Simulation summary

Formula  Theory  C-Si distance in the transition state (breaking bond) [Å]  Magnitude of the transition state's imaginary frequency (rigid slab) [cm-1]  Net Bader charge on the adsorbate in the transition state [e]  Zero-point correction to the forward barrier [eV]
the reaction SiClCH3* → CH3* + SiCl* on Cu(111)  rev-vdW-DF2  2.67  139  0.09  -0.03